Computed values

- AlBPSb (R3m): DFT (PBE) (remark: doubtful: it includes the strain energy of another functional's geometry) ΔHf 0.06 eV atom⁻¹
- CrNbN2 (P4/mmm): DFT (PBE) (remark: doubtful: it includes the strain energy of another functional's geometry) ΔHf -0.70 eV atom⁻¹
- SnCdO2 (P4/nmm): r²SCAN+D3(BJ) (remark: doubtful: it includes the strain energy of another functional's geometry) ΔHf -1.17 eV atom⁻¹
- In2Ga3NAs4 (R3m): PET-MAD-S 1.6 (machine-learned potential) ΔHf -0.29 eV atom⁻¹
- MgCdZn2S4 (P3m1): DFT (PBE) ΔHf -0.89 eV atom⁻¹
- TaTi3Si8 (Pmm2): DFT (PBE) (remark: doubtful: it includes the strain energy of another functional's geometry) ΔHf -0.48 eV atom⁻¹
- Zn4Te3S (Cm), P1 atomic arrangement with 46% mixed pairs: PBE+D3(BJ) (remark: doubtful: it includes the strain energy of another functional's geometry) ΔHf -0.46 eV atom⁻¹
- LaScAl2N4 (R-3m): revPBE (remark: doubtful: it includes the strain energy of another functional's geometry) ΔHf -1.13 eV atom⁻¹
- PbTaCSn (Pmm2): LAK (remark: doubtful: it includes the strain energy of another functional's geometry) ΔHf 0.57 eV atom⁻¹
- KLaTi2O6 (Amm2): DFT (PBE) ΔHf -3.04 eV atom⁻¹
- TaSbO5 (I4mm): DFT (PBE) ΔHf -1.88 eV atom⁻¹
- NaAsF4 (Cmmm): DFT (PBEsol) ΔHf -2.22 eV atom⁻¹
- SrSiP2 (P3m1): r²SCAN+rVV10 ΔHf -0.24 eV atom⁻¹
- Hf2TaNbN4 (P3m1), P3m1 order with 10% unlike pairs: TPSS (remark: doubtful: it includes the strain energy of another functional's geometry) ΔHf -1.43 eV atom⁻¹
- Ga4Se3Te3 (Pm): DFT (PBEsol) ΔHf -0.33 eV atom⁻¹
- tetragonal chromium monoboride: rev-vdW-DF2 ΔHf -0.53 eV atom⁻¹; vs observed: CrB (orthorhombic, Cmcm): formation enthalpy = -75.4 kJ/mol
- MgZnIn4O8 (F-43m): PBEsol+D3(BJ) (remark: doubtful: it includes the strain energy of another functional's geometry) ΔHf -1.80 eV atom⁻¹
- PbCaTi2O6 (R3m): MACE-MPA-0 (machine-learned potential) ΔHf -2.85 eV atom⁻¹
- L12 ScIn3: DFT (PBEsol) ΔHf -0.37 eV atom⁻¹
- GeSiO3 (Pm-3m): DFT (PBE) ΔHf -1.69 eV atom⁻¹
- SnPb4Si (P3m1): DFT (r2SCAN) (remark: doubtful: it includes the strain energy of another functional's geometry) ΔHf 0.28 eV atom⁻¹
- ZrMo2SnS8 (P2): MS2 (remark: doubtful: it includes the strain energy of another functional's geometry) ΔHf -0.74 eV atom⁻¹
- Bi2TeSe (P3m1): PBE+D3(BJ) ΔHf -0.27 eV atom⁻¹
- rock-salt TiN (Fm-3m): RPBE ΔHf -1.51 eV atom⁻¹; vs observed: formation enthalpy = -334 kJ/mol
- In2Ga2SbAs3 (R3m): DFT (r2SCAN) ΔHf -0.31 eV atom⁻¹
- MgZnNF (P3m1): DFT (PBEsol) ΔHf -1.07 eV atom⁻¹
- In2GaAlSb4 (R3m): DFT (PBE) ΔHf -0.12 eV atom⁻¹
- BiIn2GaO6 (R3): DFT (PBE) ΔHf -1.46 eV atom⁻¹
- ReNa2Cl6 (R-3): rVV10 (remark: not the ground state) ΔHf -1.35 eV atom⁻¹
- Sm3Cr2P3 (Cmcm): DFT (PBE) ΔHf -0.89 eV atom⁻¹
- Pb2SnI6 (P3m1): DFT-LDA (remark: doubtful: it includes the strain energy of another functional's geometry) ΔHf -0.89 eV atom⁻¹
- NbTi3O8 (C2/m): LAK (remark: doubtful: it includes the strain energy of another functional's geometry) ΔHf -3.21 eV atom⁻¹